Within PBE, B1 RbCl(001) (thickness t = 13.4 Å) is found to have a surface energy σ of 0.10 J/m².

Within PBEsol, Ti2SiGe (space group C2/m) is found to have a lattice parameter along the a axis of 4.365 Å, a unit-cell edge length b of 3.637 Å, a lattice parameter c of 7.540 Å, a ρ of 5.471 g/cm^3, an average nearest-neighbor distance of 2.596 Å and a lattice parameter β (conventional cell) of 94.96 °.

InGaSbP (space group Cm, monoclinic) was studied in PET-OMat-S+D3(BJ) (machine-learned potential), where its ΔH_f equals -0.14 eV/atom.

α-cristobalite SiO₂(001) (thickness t = 5.3 Å) was studied in LDA, where its ionization potential equals 8.25 eV. Measurements on SiO2 (amorphous) find an ionisation energy of 9.4 eV.

A (111) film of Al (about 12 Å thick) was studied in r²SCAN, where its electronic density of states near the Fermi level (within about 0.2 eV) equals 0.473 states/eV per atom.

Within LDA, Ga₂AsBr (space group Pmn2₁, orthorhombic) is found to have a mean atomic volume of 27.0 Å³/atom.

Within PBEsol, Si substituting for Ga in zinc-blende GaN (space group F-43m) (1 in 16) is found to have a substitution energy of -0.09 eV.

Neutral antisite P on the Al sublattice in B3 AlP (54-site supercell, μ_P at the P-rich limit) was studied in LDA (remark: doubtful: it includes the strain energy of another functional's geometry), where its formation energy equals 1.61 eV.

Within r²SCAN, Ba₂PdO₃(100) (space group Immm, orthorhombic) (thickness t = 3.9 Å) is found to have a surface energy σ of 0.75 J/m².

Within PET-OMat-S (machine-learned potential), Al₃P₂As (space group P3m1, trigonal) (remark: without LO-TO splitting) is found to have a highest phonon wavenumber at q = 0 (without LO–TO splitting) of 427 cm-1.

Within optB86b-vdW, the (11-20) surface of alpha-GeTe (space group R3m) (22.9 Å film) is found to have an electron affinity χ of 4.32 eV. As measured, GeTe (R3m) has an electron affinity of 4.2 eV (2e+20 carriers per cm³, from Al-Al2O3-GeTe junction, tunnelling).

Within PBEsol, SnGe₅Si₂ (space group P3m1, trigonal) is found to have an electronic density of states near the Fermi level (within about 0.4 eV) of 0.104 states/eV per atom.